DFT results

trigonal Sn3Zr2S10 (P-3m1, No. 164)
functional: rVV10
elastic stiffness coefficient c13: 13.73 GPa
elastic stiffness coefficient c33: 36.89 GPa
elastic stiffness coefficient c44: 9.47 GPa
Poisson's ratio (Voigt–Reuss–Hill average): 0.254

tetragonal AuNa2H5 (I4mm, No. 107)
functional: PBEsol+D3
elastic stiffness coefficient c13: 15.83 GPa
elastic stiffness coefficient c33: 37.48 GPa
elastic stiffness coefficient c44: 14.78 GPa
Poisson's ratio (Voigt–Reuss–Hill average): 0.254
polycrystalline P-wave velocity: 3.040 km s⁻¹
polycrystalline transverse sound velocity: 1.746 km s⁻¹